{"compound": "B20 ruthenium monosilicide", "system": "Ti_i defect", "method": "HSE06 + a hydrogenic model with r2SCAN's band mass", "remark": "an unsure finite-size correction; a lower state may be missing; spin-orbit coupling matters here, and is left out; less sure for a partly filled d or f shell; a level near a band edge may be too shallow; this method missed its lab check", "transition level above valence band (+1/0) [eV]": 0.74, "transition level below conduction band (+1/0) [eV]": 0.01}